According to r2SCAN+rVV10, polar orthorhombic ZrO₂ (space group 29) with a cation-site Ce fraction of 6.25% (epitaxially strained to the (111) plane of the polar phase at +2% biaxial strain, in its own lowest-energy orientation, single Zr₃₀Ce₂O₆₄ SQS) (remark: not checked against measurements) has a ΔE relative to the polar Pca2_1 film of 0.0 meV per formula unit.
At the DFT (LDA) level, antipolar orthorhombic (Pbca) HfO2 with Ca on 3.12% of the cation sites and compensating vacancies on 1.56% of the O sites (clamped to the polar phase's (001) plane at -3% biaxial strain, in its own lowest orientation, one quasi-random Hf31CaO63 cell) (remark: not checked against measurements) shows a ΔE relative to the polar Pca2_1 film of -91.4 meV per formula unit.
According to RPA@r2SCAN on r2SCAN+rVV10 geometries, non-polar orthorhombic (Pbcn) HfO2 (clamped to the polar phase's (001) plane at +1% biaxial strain, in its own lowest orientation) (remark: not checked against measurements) has a ΔE relative to the polar Pca2_1 film of 98.4 meV per formula unit.
According to DFT (LDA), Sc-doped monoclinic Hf₀.₅Zr₀.₅O₂ (P21/c) with Sc on 6.25% of cation sites and charge-compensating vacancies on 1.56% of O sites (epitaxially strained to the (111) plane of the polar phase at -1% biaxial strain, in its own lowest-energy orientation, single Hf₁₅Zr₁₅Sc₂O₆₃ SQS) (remark: not checked against measurements; the monoclinic phase is strongly distorted) has a ΔE relative to the polar Pca2_1 film of 35.8 meV per formula unit.
According to DFT-PBEsol, antipolar Pbca-HfO₂ with 6.25% of the host cations replaced by cerium (epitaxially strained to the (111) plane of the polar phase at +2% biaxial strain, in its own lowest-energy orientation, single Hf₃₀Ce₂O₆₄ SQS) (remark: not checked against measurements) has a ΔE relative to the polar Pca2_1 film of -7.3 meV per formula unit.
At the DFT-PBEsol level, antipolar orthorhombic Pbca HfO₂ with a strontium cation fraction of 3.12% and a compensating oxygen-vacancy concentration of 1.56% of O sites (epitaxially strained to the (111) plane of the polar phase at +3% biaxial strain, in its own lowest-energy orientation, single Hf₃₁SrO₆₃ SQS) (remark: not checked against measurements) shows a ΔE relative to the polar Pca2_1 film of -2.3 meV per formula unit.
At the HSE06 on r2SCAN+rVV10 geometries level, ZrO₂ in the tetragonal P42/nmc phase with 6.25% silicon substitution on the cation sublattice (epitaxially strained to the (111) plane of the polar phase at -2% biaxial strain, in its own lowest-energy orientation, single Zr₃₀Si₂O₆₄ SQS) (remark: the same calculation in r2SCAN+rVV10 missed its lab check; the polar phase is strongly distorted) shows a ΔE relative to the polar Pca2_1 film of -61.7 meV per formula unit.
At the DFT (LDA) level, antipolar orthorhombic Pbca ZrO₂ with a calcium cation fraction of 3.12% and a compensating oxygen-vacancy concentration of 1.56% of O sites (epitaxially strained to the (001) plane of the polar phase at +3% biaxial strain, in its own lowest-energy orientation, single Zr₃₁CaO₆₃ SQS) (remark: not checked against measurements) shows a ΔE relative to the polar Pca2_1 film of -32.4 meV per formula unit.
According to DFT-r2SCAN, polar orthorhombic Hf₀.₅Zr₀.₅O₂ (space group 29) with a cation-site Ce fraction of 6.25% (epitaxially strained to the (001) plane of the polar phase at -3% biaxial strain, in its own lowest-energy orientation, single Hf₁₅Zr₁₅Ce₂O₆₄ SQS) (remark: not checked against measurements) has a ΔE relative to the polar Pca2_1 film of -61.1 meV per formula unit.
According to r2SCAN+rVV10, HfO₂ in the tetragonal P42/nmc phase with 6.25% silicon substitution on the cation sublattice (epitaxially strained to the (111) plane of the polar phase at +1% biaxial strain, in its own lowest-energy orientation, single Hf₃₀Si₂O₆₄ SQS) (remark: this method missed its lab check; the tetragonal cell is distorted, and is tetragonal only on average) has a ΔE relative to the polar Pca2_1 film of -16.9 meV per formula unit.
At the DFT-PBEsol level, antipolar orthorhombic Pbca Hf₀.₅Zr₀.₅O₂ with a gallium cation fraction of 6.25% and a compensating oxygen-vacancy concentration of 1.56% of O sites (epitaxially strained to the (111) plane of the polar phase at +1% biaxial strain, in its own lowest-energy orientation, single Hf₁₅Zr₁₅Ga₂O₆₃ SQS) (remark: not checked against measurements) shows a ΔE relative to the polar Pca2_1 film of 0.0 meV per formula unit.
At the DFT-PBEsol level, tetragonal (P42/nmc) HfO2 with uncompensated vacancies on 1.56% of the O sites (clamped to the polar phase's (001) plane at -2% biaxial strain, in its own lowest orientation, Hf32O63 cell) (remark: the same calculation in r2SCAN+rVV10 missed its lab check) shows a ΔE relative to the polar Pca2_1 film of 65.1 meV per formula unit.